Relaxed structures from a DFT study of Cl on S's site at the perfect screw dislocation in ZnS (F-43m)

They can include metastable forms and reference structures, such as a clean host or a free molecule. Learned potentials proposed many of the starting structures, and made any amorphous part.

The defect in the dipole's cell (ClS287Zn288, charge +1), relaxed in r2SCAN:
576
Lattice="20.1315 -18.6379 1.9058 19.5898 18.6379 -1.9058 0 0 15.2456" pbc="T T T"
S 11.77 8.869 -0.836
Zn 24.971 6.661 -0.679
Zn 27.186 9.754 -0.746
S 16.171 5.775 -0.584
S 22.778 5.863 -0.554
S 24.979 8.986 -0.602
Zn 13.972 9.634 -0.609
Zn 18.363 6.578 -0.52
S 18.37 8.909 -0.498
Zn 20.561 9.714 -0.493
S 13.974 11.958 -0.505
S 20.555 12.043 -0.356
Zn 16.157 12.767 -0.357
Zn 22.745 12.845 -0.412
S 22.701 15.173 -0.181
S 16.141 15.091 -0.082
Zn 18.311 15.912 -0.079
S 1.883 -0.374 0.181
Zn 4.063 0.433 0.227
Zn 37.192 0.363 0.272
Zn 11.908 -2.744 0.393
S 35.001 -0.45 0.368
S 8.467 -0.346 0.416
S 4.033 2.758 0.451
Zn 6.223 3.539 0.624
Zn 32.736 3.462 0.643
S 29.836 -3.529 0.729
Zn 30.55 0.353 0.719
S 6.229 5.869 0.674
S 30.525 2.682 0.819
S 32.714 5.793 0.786
Zn 8.44 6.601 0.901
Zn 29.699 -5.811 0.991
Zn 28.298 6.628 1.009
Zn 10.66 9.671 1.037
Zn 9.791 -5.756 1.133
S 10.658 2.675 1.072
S 28.29 8.958 1.131
Zn 10.632 0.349 1.162
Zn 26.069 3.572 1.206
S 12.866 5.76 1.159
S 26.084 5.889 1.207
S 7.59 -6.55 1.317
S 28.295 -0.254 1.289
Zn 12.869 3.426 1.28
Zn 15.066 6.54 1.312
S 15.074 8.87 1.306
Zn 23.866 9.752 1.322
S 9.801 -3.425 1.367
S 17.283 2.682 1.437
S 23.886 2.766 1.4
S 19.475 5.819 1.388
Zn 21.665 6.625 1.358
S 21.673 8.953 1.402
Zn 17.265 9.671 1.411
Zn 19.469 3.49 1.465
S 17.26 11.999 1.541
S 23.862 12.081 1.47
Zn 5.294 -2.656 1.647
S 15.118 -0.462 1.556
Zn 17.296 0.354 1.629
Zn 23.878 0.45 1.577
Zn 19.446 12.808 1.566
Zn 28.158 -2.5 1.684
S 21.714 -0.377 1.671
Zn 31.755 -2.808 1.83
S 19.41 15.134 1.802
Zn 21.589 15.946 1.758
S 19.622 -3.513 2.019
Zn 21.785 -2.693 2
S 26.162 -3.46 2.076
Zn 15.236 -2.765 2.057
S 5.169 -0.35 2.115
S 38.311 -0.407 2.147
Zn 0.774 0.4 2.11
Zn 19.756 -15.149 2.329
S 17.509 -6.638 2.341
Zn 19.692 -5.839 2.277
S 13.07 -3.558 2.303
Zn 33.861 0.32 2.321
Zn 7.338 0.454 2.324
S 17.562 -15.946 2.377
S 19.746 -12.818 2.432
Zn 21.941 -12.026 2.446
S 21.943 -9.69 2.425
Zn 17.521 -8.967 2.447
S 24.131 -6.567 2.351
Zn 15.33 -12.078 2.536
Zn 24.139 -8.909 2.497
Zn 26.338 -5.817 2.465
S 31.663 -0.499 2.519
S 33.834 2.66 2.516
S 7.337 2.771 2.541
S 15.325 -9.748 2.58
Zn 13.099 -5.871 2.552
S 28.575 -9.699 2.702
Zn 31.612 6.595 2.719
Zn 29.418 3.5 2.769
S 9.549 5.81 2.835
Zn 10.903 -8.909 2.867
S 30.8 -6.644 2.905
Zn 9.542 3.474 2.934
S 29.405 5.829 2.885
S 10.898 -6.577 2.992
Zn 11.76 6.551 3.037
S 11.764 8.882 2.965
S 27.188 2.818 3.095
Zn 24.972 6.661 3.13
Zn 27.186 9.755 3.065
S 11.798 -0.521 3.212
Zn 27.14 0.521 3.216
S 13.974 2.641 3.213
S 16.173 5.774 3.23
S 24.98 8.986 3.208
Zn 13.965 9.646 3.199
Zn 32.993 -5.882 3.295
Zn 6.472 -5.776 3.255
Zn 16.167 3.442 3.326
Zn 22.769 3.537 3.308
S 22.779 5.861 3.256
Zn 18.364 6.577 3.292
S 18.372 8.908 3.315
Zn 20.563 9.713 3.32
S 13.966 11.971 3.301
Zn 8.586 -2.614 3.426
Zn 13.975 0.303 3.417
S 20.586 2.725 3.378
Zn 22.745 12.844 3.4
S 6.42 -3.441 3.505
S 24.993 -0.331 3.495
S 20.555 12.042 3.456
Zn 16.15 12.773 3.451
S 32.988 -3.578 3.637
S 18.422 -0.416 3.56
Zn 20.596 0.402 3.56
S 22.701 15.171 3.633
Zn 35.144 -2.763 3.737
S 16.122 15.098 3.714
Zn 18.297 15.911 3.727
S 22.889 -3.482 3.933
Zn 18.512 -2.733 3.904
Zn 25.024 -2.63 3.929
S 16.345 -3.547 3.98
S 1.885 -0.374 3.993
Zn 4.064 0.434 4.038
Zn 37.186 0.361 4.082
S 20.867 -15.911 4.222
S 20.81 -6.604 4.197
Zn 16.397 -5.868 4.242
Zn 22.997 -5.813 4.229
Zn 11.909 -2.743 4.204
S 34.998 -0.448 4.178
S 8.467 -0.345 4.227
Zn 16.446 -15.184 4.304
Zn 23.057 -15.114 4.266
Zn 18.634 -12.062 4.345
Zn 20.825 -8.938 4.323
S 4.034 2.758 4.262
S 16.436 -12.852 4.425
S 23.054 -12.782 4.354
S 18.632 -9.729 4.351
S 25.257 -9.664 4.42
S 14.211 -6.65 4.446
S 27.477 -6.557 4.411
Zn 6.224 3.54 4.435
Zn 25.251 -12.001 4.471
Zn 14.217 -8.975 4.499
Zn 30.557 0.355 4.506
Zn 32.733 3.461 4.451
S 6.229 5.869 4.484
Zn 27.466 -8.904 4.574
S 29.835 -3.54 4.588
S 30.522 2.689 4.633
S 32.714 5.794 4.597
S 12.009 -9.712 4.742
Zn 8.44 6.602 4.709
Zn 29.702 -5.822 4.787
Zn 28.299 6.631 4.821
Zn 10.659 9.671 4.843
Zn 9.792 -5.755 4.944
S 10.658 2.677 4.883
S 28.291 8.961 4.943
Zn 10.633 0.35 4.973
Zn 26.066 3.583 5.018
S 12.866 5.764 4.965
S 26.083 5.898 5.02
S 7.591 -6.549 5.128
S 28.292 -0.239 5.093
Zn 12.869 3.43 5.089
Zn 15.065 6.546 5.121
S 15.071 8.877 5.113
Zn 23.868 9.75 5.134
S 9.802 -3.425 5.178
S 17.286 2.681 5.249
S 23.884 2.774 5.214
S 19.478 5.817 5.2
Zn 21.668 6.623 5.169
S 21.675 8.951 5.214
Zn 17.264 9.674 5.22
Zn 19.472 3.489 5.277
S 17.256 12.003 5.349
S 23.863 12.079 5.281
Zn 28.132 -2.482 5.448
S 15.12 -0.462 5.368
Zn 17.299 0.353 5.441
Zn 23.87 0.458 5.389
Zn 19.443 12.809 5.376
Zn 5.294 -2.656 5.46
S 21.709 -0.375 5.485
Zn 31.774 -2.809 5.616
S 19.4 15.135 5.611
Zn 21.582 15.945 5.568
S 19.614 -3.515 5.831
Zn 21.774 -2.692 5.808
S 26.15 -3.454 5.88
Zn 15.238 -2.765 5.869
S 5.169 -0.351 5.926
Zn 0.773 0.399 5.92
S 38.31 -0.408 5.957
Zn 19.755 -15.15 6.14
Zn 19.691 -5.84 6.087
S 13.071 -3.557 6.115
Zn 33.856 0.323 6.126
Zn 7.338 0.454 6.136
S 17.561 -15.947 6.188
S 19.746 -12.818 6.244
S 21.942 -9.691 6.237
S 17.507 -6.638 6.153
S 24.128 -6.566 6.161
Zn 15.33 -12.078 6.346
Zn 21.941 -12.026 6.256
Zn 17.521 -8.967 6.258
Zn 24.138 -8.907 6.306
Zn 26.334 -5.811 6.258
S 31.661 -0.497 6.322
S 33.834 2.663 6.326
S 15.325 -9.748 6.392
Zn 13.1 -5.87 6.363
S 7.337 2.772 6.352
S 28.574 -9.697 6.51
Zn 31.613 6.596 6.529
Zn 29.419 3.505 6.578
S 9.549 5.811 6.646
Zn 10.904 -8.908 6.678
S 30.797 -6.645 6.721
Zn 9.542 3.474 6.745
S 29.406 5.834 6.698
S 10.899 -6.576 6.804
Zn 11.762 6.547 6.847
S 11.768 8.879 6.771
S 27.187 2.829 6.906
Zn 24.973 6.661 6.946
Zn 27.187 9.755 6.877
S 11.799 -0.52 7.023
Zn 27.135 0.534 7.009
S 13.974 2.643 7.023
S 16.173 5.775 7.038
S 24.981 8.986 7.022
Zn 13.967 9.649 7.009
Zn 32.987 -5.88 7.102
Zn 6.473 -5.777 7.067
Zn 16.166 3.443 7.136
Zn 22.77 3.539 7.123
S 22.78 5.863 7.07
Zn 18.365 6.578 7.102
S 18.372 8.909 7.123
Zn 20.563 9.713 7.129
S 13.963 11.979 7.113
Zn 8.587 -2.614 7.237
Zn 13.975 0.304 7.227
S 20.588 2.726 7.192
Zn 22.746 12.844 7.21
S 6.421 -3.442 7.316
S 24.991 -0.324 7.306
S 20.556 12.042 7.264
Zn 16.152 12.773 7.261
S 32.987 -3.569 7.447
S 18.424 -0.416 7.375
Zn 20.598 0.402 7.376
S 22.7 15.171 7.442
Zn 35.147 -2.757 7.54
S 16.111 15.099 7.527
Zn 18.292 15.911 7.54
S 22.877 -3.483 7.743
Zn 18.514 -2.732 7.719
Zn 25.004 -2.623 7.721
S 16.347 -3.547 7.793
S 1.883 -0.374 7.804
Zn 4.062 0.433 7.849
Zn 37.189 0.364 7.889
S 20.867 -15.911 8.033
S 20.808 -6.604 8.009
Zn 22.995 -5.813 8.038
Zn 11.909 -2.743 8.016
S 35 -0.444 7.984
S 8.467 -0.346 8.039
Zn 16.445 -15.184 8.113
Zn 23.057 -15.115 8.077
Zn 20.824 -8.938 8.134
Zn 16.398 -5.868 8.054
S 4.033 2.757 8.074
S 16.436 -12.851 8.236
S 23.053 -12.783 8.165
Zn 18.634 -12.061 8.155
S 18.632 -9.729 8.162
S 25.255 -9.665 8.23
S 27.469 -6.562 8.215
Zn 6.224 3.538 8.247
Zn 25.251 -12.003 8.281
Zn 14.218 -8.974 8.31
S 14.212 -6.649 8.258
Zn 30.565 0.359 8.293
Zn 32.734 3.464 8.259
S 6.229 5.869 8.296
Zn 27.464 -8.911 8.381
S 30.523 2.69 8.442
S 32.714 5.796 8.408
S 29.832 -3.556 8.515
Zn 8.44 6.598 8.521
S 12.01 -9.711 8.553
Zn 29.683 -5.835 8.586
Zn 28.299 6.63 8.633
S 10.658 2.677 8.694
Zn 10.669 9.644 8.653
Zn 9.792 -5.755 8.756
Zn 10.633 0.35 8.784
Zn 26.072 3.576 8.837
S 12.866 5.763 8.776
S 26.085 5.893 8.836
S 28.291 8.96 8.755
S 7.591 -6.549 8.94
S 28.294 -0.224 8.887
Zn 12.869 3.428 8.9
Zn 15.065 6.543 8.93
S 15.072 8.875 8.921
Zn 23.868 9.752 8.946
S 9.802 -3.425 8.989
S 23.887 2.773 9.03
S 19.476 5.819 9.011
Zn 21.666 6.625 8.981
S 21.674 8.953 9.025
Zn 17.266 9.673 9.03
S 17.284 2.682 9.06
Zn 19.47 3.491 9.088
S 23.862 12.08 9.093
Zn 28.081 -2.454 9.189
S 15.119 -0.461 9.179
Zn 23.878 0.459 9.206
S 17.26 12.003 9.156
Zn 19.448 12.809 9.185
Zn 5.293 -2.657 9.27
S 21.717 -0.374 9.301
Zn 17.298 0.354 9.252
Zn 31.807 -2.778 9.396
S 19.403 15.135 9.419
Zn 21.584 15.945 9.377
S 19.621 -3.513 9.647
Zn 21.782 -2.691 9.629
S 26.133 -3.454 9.676
Zn 15.237 -2.764 9.681
S 5.168 -0.351 9.738
Zn 0.772 0.398 9.731
S 38.307 -0.408 9.767
Zn 19.693 -5.839 9.9
S 13.071 -3.557 9.927
Zn 33.873 0.333 9.93
Zn 7.338 0.453 9.947
S 17.562 -15.945 9.998
Zn 19.756 -15.149 9.95
S 21.941 -9.69 10.048
S 17.509 -6.637 9.965
S 24.127 -6.567 9.974
S 19.746 -12.818 10.055
Zn 21.941 -12.026 10.067
Zn 17.521 -8.966 10.07
Zn 24.136 -8.91 10.115
Zn 26.328 -5.807 10.051
S 31.672 -0.487 10.117
S 33.837 2.668 10.135
Zn 15.331 -12.077 10.157
S 15.326 -9.747 10.203
Zn 13.1 -5.87 10.175
S 7.336 2.771 10.164
S 28.575 -9.697 10.321
Zn 31.612 6.595 10.34
Zn 29.422 3.501 10.387
Zn 10.904 -8.908 10.489
S 30.812 -6.655 10.522
S 9.548 5.809 10.458
S 29.406 5.829 10.51
S 10.899 -6.576 10.615
Zn 9.542 3.472 10.556
S 11.767 8.876 10.59
S 27.196 2.806 10.726
Zn 11.762 6.542 10.66
Zn 27.186 9.755 10.689
S 11.798 -0.521 10.834
Zn 27.152 0.507 10.827
S 13.973 2.642 10.835
S 16.171 5.775 10.849
Zn 24.971 6.662 10.757
S 24.98 8.987 10.833
Zn 13.971 9.635 10.82
Zn 33.004 -5.894 10.928
Zn 6.473 -5.777 10.878
Zn 16.165 3.443 10.947
Zn 22.767 3.54 10.935
S 22.779 5.864 10.882
Zn 18.363 6.579 10.913
S 18.371 8.909 10.935
Zn 20.562 9.714 10.941
S 13.978 11.966 10.92
Zn 8.587 -2.615 11.049
Zn 13.974 0.304 11.038
S 20.585 2.727 11.003
Zn 22.746 12.845 11.022
S 6.42 -3.442 11.127
S 25.006 -0.329 11.126
S 20.555 12.043 11.076
Zn 16.166 12.775 11.073
S 18.423 -0.415 11.185
Zn 20.596 0.404 11.187
S 32.964 -3.562 11.267
S 16.122 15.1 11.337
S 22.7 15.172 11.252
Zn 18.301 15.912 11.348
Zn 35.156 -2.755 11.357
Zn 18.513 -2.731 11.531
Zn 25.03 -2.625 11.542
S 16.347 -3.547 11.605
S 22.898 -3.48 11.563
S 1.882 -0.374 11.615
Zn 4.062 0.432 11.661
Zn 37.193 0.364 11.703
S 20.866 -15.912 11.844
S 20.812 -6.602 11.821
Zn 11.909 -2.743 11.827
S 34.998 -0.444 11.796
S 8.466 -0.346 11.85
Zn 16.45 -15.18 11.923
Zn 23.056 -15.116 11.888
Zn 20.825 -8.936 11.946
Zn 16.398 -5.868 11.866
Zn 22.998 -5.812 11.853
S 4.032 2.757 11.885
S 16.438 -12.849 12.047
S 23.051 -12.784 11.976
Zn 18.635 -12.06 11.967
S 18.633 -9.727 11.974
S 25.249 -9.669 12.042
S 27.457 -6.568 12.035
Zn 25.249 -12.008 12.093
Zn 14.217 -8.974 12.122
S 14.212 -6.649 12.069
Zn 30.609 0.365 12.094
Zn 6.223 3.537 12.059
Zn 32.74 3.466 12.07
S 6.227 5.868 12.108
Zn 27.456 -8.935 12.196
S 32.715 5.796 12.22
S 30.528 2.686 12.254
Zn 8.439 6.595 12.335
S 12.01 -9.712 12.365
Zn 29.694 -6.12 12.432
Cl 29.847 -3.642 12.389
Zn 28.298 6.628 12.444
S 10.657 2.676 12.506
Zn 10.669 9.631 12.486
Zn 9.792 -5.755 12.567
Zn 10.632 0.349 12.596
Zn 26.068 3.575 12.642
S 12.865 5.761 12.59
S 26.084 5.891 12.644
S 28.291 8.958 12.566
S 28.344 -0.268 12.711
Zn 12.869 3.427 12.712
Zn 15.065 6.541 12.743
S 15.073 8.872 12.735
S 7.591 -6.549 12.751
S 9.801 -3.425 12.801
S 23.885 2.771 12.839
S 19.474 5.819 12.822
Zn 21.664 6.625 12.793
S 21.673 8.953 12.837
Zn 17.265 9.672 12.842
Zn 23.866 9.752 12.757
S 17.282 2.682 12.871
Zn 19.468 3.491 12.899
S 23.861 12.081 12.904
S 15.118 -0.462 12.99
Zn 23.876 0.456 13.019
S 17.26 12.002 12.971
Zn 19.447 12.809 12.999
Zn 5.293 -2.657 13.081
S 21.715 -0.374 13.109
Zn 17.296 0.355 13.063
Zn 28.119 -2.44 13.201
S 19.405 15.136 13.23
Zn 21.587 15.946 13.189
Zn 32.079 -2.711 13.262
Zn 21.784 -2.69 13.44
S 19.623 -3.512 13.457
S 26.177 -3.483 13.5
Zn 15.236 -2.765 13.492
S 5.168 -0.351 13.549
Zn 0.773 0.4 13.543
S 38.308 -0.407 13.58
Zn 19.693 -5.838 13.711
S 13.07 -3.558 13.738
S 17.561 -15.946 13.81
Zn 19.756 -15.149 13.762
S 17.51 -6.637 13.776
S 24.13 -6.568 13.786
Zn 33.887 0.34 13.753
Zn 7.338 0.452 13.759
S 19.746 -12.818 13.866
Zn 21.941 -12.026 13.88
S 21.941 -9.691 13.86
Zn 17.522 -8.966 13.881
Zn 24.137 -8.912 13.934
Zn 26.339 -5.847 13.919
S 31.679 -0.498 13.931
S 33.837 2.669 13.949
Zn 15.331 -12.076 13.969
S 15.326 -9.747 14.015
Zn 13.1 -5.87 13.986
S 7.336 2.77 13.976
S 28.573 -9.701 14.135
Zn 29.421 3.498 14.202
Zn 31.612 6.594 14.153
Zn 10.904 -8.909 14.301
S 9.547 5.807 14.27
S 29.405 5.826 14.32
S 30.813 -6.672 14.371
S 10.899 -6.577 14.427
Zn 9.541 3.471 14.369
S 27.194 2.804 14.525
Zn 11.762 6.538 14.476
S 11.797 -0.521 14.646
S 13.972 2.642 14.647
Zn 33.023 -5.903 14.73
Zn 6.472 -5.777 14.69
Zn 27.151 0.511 14.654
Zn 22.766 3.539 14.745
S 20.584 2.727 14.813
Zn 16.165 3.442 14.759
S 6.42 -3.442 14.938
Zn 8.586 -2.615 14.86
S 25.005 -0.343 14.925
Zn 13.973 0.303 14.85
S 18.422 -0.416 14.995
Zn 20.595 0.403 14.997
S 33.031 -3.603 15.122
Zn 35.186 -2.764 15.192
Zn 18.513 -2.732 15.341
S 16.346 -3.547 15.415
S 22.902 -3.483 15.367
Zn 25.042 -2.64 15.371
S 20.812 -6.603 15.631
S 20.866 -15.911 15.656
Zn 16.452 -15.18 15.737
Zn 23.057 -15.114 15.7
Zn 16.398 -5.868 15.677
Zn 22.999 -5.815 15.668
S 23.053 -12.782 15.788
Zn 18.635 -12.06 15.779
S 18.633 -9.728 15.785
Zn 20.825 -8.937 15.759
S 16.437 -12.849 15.859
Zn 25.251 -12.003 15.906
S 25.258 -9.664 15.855
Zn 14.217 -8.975 15.934
S 14.211 -6.65 15.88
S 27.482 -6.562 15.856
Zn 27.469 -8.913 16.015
S 12.009 -9.713 16.176
